formula  symmetry  case  theory  remark  result
PdAgSn4  P4/mmm  (101) surface, 3.8 Å film  PBEsol  -  vacuum work function 4.3 eV
Y2Rh2Au  P4/mbm  -  PET-OMat-S (machine-learned potential)  -  ΔEf -0.8 eV/atom
Hf3N  P6322  (11-20) surface, 5.5 Å film  PBEsol  -  vacuum work function 3.5 eV
Ru  R-3m  (0001) surface, 4.3 Å film  PBEsol  -  electronic density of states near the Fermi level (within about 0.2 eV) 1.360 states/eV per atom
Rb2CuTaSe4 (010)  Fddd  13.8 Å thick layer  optB88-vdW  doubtful: it includes the strain energy of another functional's geometry  surface energy γ 0.4 J/m^2
SrCa5O6  C2/m  -  PBEsol  -  B0 111 GPa
Ag2HgSiSe3Te (010)  Cm  8.3 Å thick layer  PET-OMAD-S (machine-learned potential)  -  surface energy γ 0.3 J/m^2
Ba3SrIn2Ga2O10  P1  -  r2SCAN  doubtful: it includes the strain energy of another functional's geometry  ΔEf -2.5 eV/atom
K2BaThS4  P2/m  Br-on-S substitution (next to 2 Ba, 3 K and 1 Th), substitution level 1/16  r²SCAN+D4  doubtful: the moment doesn't fit the electron count, so bands are partly filled on this k-mesh  net magnetic moment of the simulation cell (spin only) 0.667 μ_B; maximum local spin moment 0.057 μ_B
MgAg2GeSe4  I-4  -  PBEsol  -  directionally averaged hole effective mass (harmonic mean) 0.185 m0; G_Hill 14.52 GPa; Hill Young's modulus EH 40.01 GPa; single-crystal elastic constant C11 66.68 GPa; single-crystal elastic constant C12 48.86 GPa
Cu4Al (010)  P2_1/m  8.3 Å thick layer  r2SCAN  -  average nearest-neighbor distance 2.535 Å; distance between the top and bottom atomic planes of the slab 6.420 Å; shortest interatomic contact 2.527 Å
kutnohorite CaMnC2O6  -  Ag-on-Ca substitution, substitution level 1/4  HSE06  doubtful: it includes the strain energy of another functional's geometry  substitution energy E_sub 7.9 eV
MnBiO4  Cmmm  -  PBEsol  -  electronic density of states near the Fermi level (within about 0.2 eV) 0.309 states/eV per atom; near-EF spin polarization 5.22 %; maximum local spin moment 2.570 μ_B
HfTaV2S8  P2/m  ultrathin sheet, 1 layer thick  HSE06+D3(BJ)  doubtful: this k-mesh is coarse for a metal  vacuum work function 6.2 eV
Hf2ZrNi4Sb4  I-42m  neutral Sb-on-Hf antisite defect, supercell size: 33 atoms, reference: pure elements  MACE-MPA-0 (machine-learned potential)  -  energy of formation 2.9 eV
Ag3CuAl3 (110)  I4mm  8.4 Å thick layer  HISS  doubtful: the k-mesh, or the interpolation on it, may be too coarse  vacuum work function 4.5 eV